DFT results

antiperovskite La3InN (Pm-3m) by PBEsol => formation energy per atom -0.92 eV atom⁻¹
Ta4Nb3Te14 (P3) by r2SCAN+rVV10 => formation energy per atom -0.46 eV atom⁻¹
Ca3MnN3 (P63/m) by r²SCAN => formation energy per atom -1.02 eV atom⁻¹
Zr6SiSb2 (P-6) by r²SCAN => formation energy per atom -0.71 eV atom⁻¹